EtCOOH adsorbed on fluorinated α-Al2O3(0001), with 15.3 bridging F per nm², coverage 0.73 per nm², intact by r2SCAN+rVV10 -> closest-contact distance between adsorbate O and surface Al atoms not bonded to each other 3.29 angstrom